Simulation summary

compound; system; functional; remark; segregation energy from its most stable site in bulk Ir (negative if bound) [eV]
lateral F transport along the coincidence interface of the (111) face of Ir with the Si-terminated (111) face of 3C-SiC; coincidence-site match of 4:3 surface cells, θ = 30°, SiC strain 1.9%, 1.9%; RPBE; "the same calculation in r2SCAN missed its lab check; an idealized interface"; -2.48
P diffusion along the coincidence interface of Ir(111) with O-terminated α-quartz SiO2(0001); coincidence-site match of 13:4 surface cells, θ = 13.9°, SiO2 strain -0.4%, -0.4%; PBEsol; "the same calculation in r2SCAN missed its lab check; an idealized interface; metastable, as the host can rebuild around the defect"; -3.46
intergranular diffusion of Th along the Σ5 (001) twist grain boundary of fcc Ir; -; RPBE; the same calculation in r2SCAN missed its lab check; -3.25